crystal, space group, theory, "phonon-limited resistivity along the most conductive direction at 300 K, including spin-orbit coupling [uOhm cm]", resistivity anisotropy ρ_max/ρ_min with SOC, "phonon-limited resistivity at 77 K from the Ziman formula, including spin-orbit coupling [uOhm cm]", phonon-limited TCR at 300 K with SOC [% per K], Drude electron collision time at 300 K with spin-orbit effects included [fs], plasma frequency (PBEsol+SOC) [eV]
trigonal Sc3Hf3Os4Ir2 intermetallic, P-3m1, GGA-PBEsol, 2.83, 1.03, 0.46, 0.363, 83.1, 4.54
tetragonal Ta2VRe2 intermetallic, I4/mmm, GGA-PBEsol, 5.02, 2.00, 0.77, 0.375, 32.7, 4.98